Calculated properties

bare θ-TaN(0001), ending in Ta, F atom (bonded to 3 Ta of the surface; one of 2 alike) of reacted MoF6 (split into F4Mo (on Ta) and 2 × F (on Ta)), surface coverage 1.12 nm⁻²; r2SCAN on r2SCAN+rVV10 geometries (remark: the surface is metastable, as it has a lower form; other products may be lower); Bader charge of F (ground state): -0.75 e; Bader charge of F (with the core hole, counting its charge): -0.07 e; adsorbate's gain of Bader electrons with the core hole (which overstates the charge transfer): 0.41; range of the initial-state F 1s shifts over the like atoms (highest less lowest): 0.13 eV
N2H4 adsorbed on the (211) face of rhodium after preadsorption of 1.7 C5H4CH3 groups per nm², supercell area of 1.78 nm²; optB88-vdW//rev-vdW-DF2 (remark: the same calculation in rev-vdW-DF2 missed its lab check on clean surfaces; the layer has a lower arrangement that the search missed; the clean surface's cell may differ in width); change in adsorption energy from the clean surface (positive if weaker): 0.25 eV